DFT results

Within ωB97M-V//PBE0-D3(BJ), the gas-phase reaction P(NEtMe)3 + NH3 → P(NH2)(NEtMe)2 + HNEtMe (remark: not checked against measurements) is found to have a heat of reaction at 298 K (ΔH, negative if exothermic) of 8.8 kJ/mol, a Gibbs energy change on reaction at 298 K and 1 bar of -1 kJ/mol, a Gibbs energy change on reaction at 500 K and 1 bar of -10 kJ/mol and a Gibbs energy change on reaction at 700 K and 1 bar of -19 kJ/mol.

an extra Ir atom in amorphous Ti38B25N37 (relaxed from the largest voids, mean over sites) was studied in PBEsol on r2SCAN geometries (remark: the same calculation in r2SCAN missed its lab check; a learned potential made the glass; other atoms move most in some hops; the glass settled further at some sites; single hops understate the barrier to diffusion), where its lowest single-hop migration barrier equals 1.87 eV and its dissolution energy at the saddle point of the lowest-barrier hop, relative to bulk Ir equals 1.64 eV.

A Ga atom (bonded to 4 O; 2.77 Å from the defect) at interstitial H (charge +1; as a hydroxyl; nearest metals Ga at 2.3 Å, Ga at 2.3 Å, Ga at 2.8 Å, Ga at 2.8 Å and Ga at 3.2 Å) in amorphous Ga$_{2}$O$_{3}$ (a-Ga$_{2}$O$_{3}$) was studied in HSE06 on r2SCAN geometries (remark: such values missed their lab check; a learned potential made the glass), where its ⁷¹Ga C_Q equals 14.2 MHz.

the gas-phase dissociative ionization e⁻ + HfI(NMe2)3 → HfI(NMe2)2⁺ + NMe2 + 2 e⁻ was studied in ωB97M-V//ωB97X-D3(BJ) (remark: not checked against measurements), where its E$_{th}$ (thermochemical, 0 K) equals 10.24 eV.

the third transition state in the aqueous cleavage of the Si-Si bond of Si(SiH3)2(OH)-SiH3 (a cluster model of silicon) by F⁻ with NH4⁺ (3 further explicit waters, etchant at 1 mol/L, its parts already together, associative path; at this point: H transfer) was studied in B3LYP-D4/C-PCM, where its Si–Si(leaving group) distance equals 4.079 angstrom and its magnitude of the imaginary wavenumber equals 861 cm^-1.

gaseous hmds (name: bis(trimethylsilyl)aminyl radical) was studied in ωB97M-V without VV10//ωB97X-D3(BJ), where its total dipole moment equals 1.04 D.

Within r2SCAN-D4//ωB97X-D3(BJ), gaseous PtBr (name: platinum monobromide) (remark: not checked against measurements; includes a large, rough spin-orbit shift; an electronic state is unsure) is found to have a vertical electron detachment energy of the anion of 2.16 eV.

Within DD-RSH-CAM, interstitial F in GeSi3 [P-4m2] (an ordered alloy) is found to have a minimum F–Si interatomic distance in charge state +1 of 1.73 angstrom.

Within LC-ωPBE-D3(BJ)/SMD//B3LYP-D4, HF-mediated Si–N bond cleavage in the SiF$_{3}$-NH$_{2}$ cluster model of SiN_x in water (3 added explicit waters, c(etchant) = 1 mol/L, along the associative path) (remark: this method missed its lab check; the change with temperature is unreliable; ωB97M-V's Si-N barriers are far below those from measured etch rates) is found to have a lg(k/s⁻¹) per bond from Eyring theory at 80 °C and c(etchant) = 1 mol/L of 1.5.

Within r2SCAN ΔSCF, a Zn atom (with a share of the trapped electrons; neighbours O at 1.98, 2.01 and 2.08 Å; nearest metal Ga at 2.50 Å; 1.42 Å from the defect) at an O vacancy holding one H (charge -1; as H on metal; the missing O was bonded to 2 Ga and 1 Zn; nearest metals Zn at 1.4 Å, Ga at 1.4 Å, Ga at 2.0 Å, Zn at 3.4 Å and Zn at 3.7 Å) in amorphous InGaZnO$_{4}$ generated with a cooling rate of 3 K/ps (remark: not checked against measurements; a learned potential made the glass; it may ionize in a larger cell; metals trap two of the electrons, and in HSE06 such forms are almost never as stable as charge +1; without the cell's charged background, about 0.2 eV higher per unit of positive charge) is found to have a Zn 2p XPS binding energy shift vs. the mean over Zn atoms in the defect-free film of -0.35 eV.

The recoil ejection of F from the surface of initially clean Si(100)-p(2×2) (asymmetric dimers) with 1.7 HF/nm² added (PKA: outermost F with 1 F–Si bond to the surface, direction: outward normal, cell: 1.18 nm², temperature: 0 K) was studied in HSE06 on r2SCAN geometries (remark: the same calculation in r2SCAN missed its lab check on differences between elements' cohesive energies), where its unrelaxed removal energy of neutral F (all atoms fixed) equals 5.70 eV.

Within r2SCAN meta-GGA, wurtzite AlN with 16.7% Be and 16.7% Zr on the cation sublattice (cell and ions relaxed to zero stress, one Al$_{32}$Be$_{8}$Zr$_{8}$N$_{48}$ SQS cell, single ferroelectric domain) (remark: not checked against measurements) is found to have a piezoelectric stress constant e33 of 2.34 C/m², a piezoelectric stress constant e31 of -0.47 C/m², a piezoelectric stress constant e15 of -0.11 C/m² and an effective piezoelectric stress coefficient e$_{31}$,f of a clamped film of -1.56 C/m².

Si-terminated C54 TiSi2(010) with 8.0 O atoms per nm², deposited at random and annealed (mean of 2 samples, cut with its top layer 0.72 Å above the next (Ti) layer, 163 Å² surface cell, with a the shortest axis and c the longest) was studied in PBEsol + Boltzmann transport (remark: the same calculation in r2SCAN missed its lab check on pure metals; the bare face reconstructs in this cell), where its complement of the specularity parameter, 1 - p (0 for specular scattering) equals 0.770, its direction-averaged (ρ − ρ$_{bulk}$)·d per surface of a thick film equals 14.93 μΩ cm nm, its Δρ·d per surface, thick-film limit, I ∥ [100] equals 14.23 μΩ cm nm and its Δρ·d per surface, thick-film limit, I ∥ [001] equals 15.66 μΩ cm nm.

Within B2GP-PLYP-D3(BJ)//ωB97X-D3(BJ), gaseous V(OH)2⁻ (triplet, anion of: dihydroxovanadium) (remark: the singlet is spin-contaminated, so the true gap is probably about twice this; a ground state's spin is unsure) is found to have a S–T gap E$_{singlet}$ − E$_{triplet}$ (without ZPVE) of 0.27 eV.

Within PBE0-D3(BJ)//ωB97X-D3(BJ), gaseous Al(OH2) (name: aquaaluminium) (remark: not checked against measurements; a structure keeps a stray imaginary mode; the neutral has a lower form) is found to have a vertical ionization potential of 5.21 eV, an adiabatic ionization potential of 5.19 eV and an adiabatic electron affinity (anion optimises to a rearranged structure) of 2.66 eV.

Within r2SCAN+rVV10, anion-substituted WZ GaN ([As] = 8.33% of anions) (Ga$_{48}$N$_{44}$As$_{4}$ supercell, zero stress) (remark: not checked against measurements) is found to have a static k value perpendicular to the c-axis at fixed strain of 10.44 and a static dielectric tensor component ε$_{33}$ at fixed strain of 12.04.